Computed values

## Ag5ZnGa6 in C2/m
r2SCAN meta-GGA results
Re(ε) at 633 nm: -28
ε2 at 633 nm: 18

## ScNiSb2 in P4/nmm
r2SCAN meta-GGA results
Re(ε) at 633 nm: -5.0
ε2 at 633 nm: 22

## Sc₃RhGa₃ intermetallic in C2/m
r2SCAN meta-GGA results
Re(ε) at 633 nm: -1.3
ε2 at 633 nm: 16

## scandium aluminum carbide (Sc₃AlC₃) in Pmma
r2SCAN meta-GGA results
Re(ε) at 633 nm: 0.27
ε2 at 633 nm: 12

## Rh2TaAl in I4/mmm
r2SCAN meta-GGA results
Re(ε) at 633 nm: 14
ε2 at 633 nm: 20

## bismuth antimonide in Pmma
r2SCAN+rVV10 results
Re(ε) at 633 nm: -13
ε2 at 633 nm: 44

## LaMgZn₄ intermetallic in P6/mmm
r2SCAN meta-GGA results
Re(ε) at 633 nm: -0.51
ε2 at 633 nm: 19

## YZrNi₂ intermetallic in Amm2
r2SCAN meta-GGA results
Re(ε) at 633 nm: -1.3
ε2 at 633 nm: 20

## PdCu5Ge2 in Pbam
r2SCAN meta-GGA results
Re(ε) at 633 nm: -13
ε2 at 633 nm: 8.4

## CaYTeSe in R3m
r2SCAN+rVV10 results
Re(ε) at 633 nm: 1.5
ε2 at 633 nm: 2.0

## Ti₂CSe in P6₃/mmc
r2SCAN meta-GGA results
Re(ε) at 633 nm: 1.4
ε2 at 633 nm: 13

## lanthanum copper phosphide (LaCu₃P₂) in C2/m
r2SCAN meta-GGA results
Re(ε) at 633 nm: 9.9
ε2 at 633 nm: 17

## calcium gold nitride (Ca₂AuN) in Cmcm
r2SCAN meta-GGA results
Re(ε) at 633 nm: 6.5
ε2 at 633 nm: 19

## MgCu₄In intermetallic in F4̄3m
r2SCAN meta-GGA results
Re(ε) at 633 nm: -1.4
ε2 at 633 nm: 31

## strontium rhodium gallium germanide (SrRhGa₄Ge₂) in P4/mmm
r2SCAN meta-GGA results
Re(ε) at 633 nm: -1.1
ε2 at 633 nm: 23

## PdAu₆Zn₅ intermetallic in Cmmm
r2SCAN meta-GGA results
Re(ε) at 633 nm: -12
ε2 at 633 nm: 9.1

## barium gallium oxide (Ba₁₂Ga₃O₄) in Im3̄
r2SCAN+rVV10 results
Re(ε) at 633 nm: 0.31
ε2 at 633 nm: 8.8

## Mg2PdPt in Fm-3m
r2SCAN meta-GGA results
Re(ε) at 633 nm: -11
ε2 at 633 nm: 12

## Sr2AuGa3Al4 in P-4m2
r2SCAN meta-GGA results
Re(ε) at 633 nm: 8.1
ε2 at 633 nm: 26

## yttrium iridium silicide (Y₂IrSi₂) in P4/mbm
r2SCAN meta-GGA results
Re(ε) at 633 nm: 11
ε2 at 633 nm: 13

## Ba₃Zn₁₁ intermetallic in Immm
r2SCAN meta-GGA results
Re(ε) at 633 nm: -2.1
ε2 at 633 nm: 17

## LaMg₂Au₄Zn intermetallic in R3̄m
r2SCAN meta-GGA results
Re(ε) at 633 nm: -13
ε2 at 633 nm: 20

## Ca₂ScPt₄Ga₃ intermetallic in P4̄m2
r2SCAN meta-GGA results
Re(ε) at 633 nm: -6.0
ε2 at 633 nm: 15

## Pd4Te3Se2 in C2/m
r2SCAN meta-GGA results
Re(ε) at 633 nm: -16
ε2 at 633 nm: 18

## tantalum vanadium carbide (Ta₂VC₂) in R3̄m
r2SCAN meta-GGA results
Re(ε) at 633 nm: 5.4
ε2 at 633 nm: 19

## Sc₅Ga₄ intermetallic in C2/m
r2SCAN meta-GGA results
Re(ε) at 633 nm: -2.8
ε2 at 633 nm: 12

## V3W3Mo2 in Immm
r2SCAN meta-GGA results
Re(ε) at 633 nm: -2.1
ε2 at 633 nm: 27

## Heusler ScPd₂Pb
r2SCAN meta-GGA results
Re(ε) at 633 nm: -4.6
ε2 at 633 nm: 10

## ZrNiBN in P4/nmm
r2SCAN meta-GGA results
Re(ε) at 633 nm: -1.0
ε2 at 633 nm: 16

## barium silver tin antimonide (Ba₂Ag₄Sn₃Sb) in P4̄m2
r2SCAN meta-GGA results
Re(ε) at 633 nm: -3.3
ε2 at 633 nm: 8.7

## HfNbAu₆ intermetallic in C2/m
r2SCAN meta-GGA results
Re(ε) at 633 nm: 0.04
ε2 at 633 nm: 17

## Mg₆AuGa₂ intermetallic in Immm
r2SCAN meta-GGA results
Re(ε) at 633 nm: -9.1
ε2 at 633 nm: 6.8